Calculated properties

α-quartz SiO2(10-10) with a vicinal silanol density of 7.6 nm⁻², band of the bend of OH bonded to Si (the lower in wavenumber of 2 such; one mode per cell) at the reacting site after the step O-H* + HfCl4 → O-HfCl3* + HCl, cell covering 1.3 square nanometres by PBEsol (remark: not checked against measurements; the product may have lower forms) -> infrared intensity (per cell, field normal to the surface) 20 km/mol